DFT results

Task: estimate the r²SCAN result for Co replacing Hf (Co_Hf) in HfO₂ in P4₂/nmc (remark: this charge state isn't settled).
Answer: Q_Bader(Co), q = +7 1.74 e, Q_Bader(Co), q = +6 1.80 e, Q_Bader(Co), q = +4 1.73 e, Q_Bader(Co), q = -1 1.69 e, Q_Bader(Co), q = -2 1.38 e and Q_Bader(Co), q = -4 0.44 e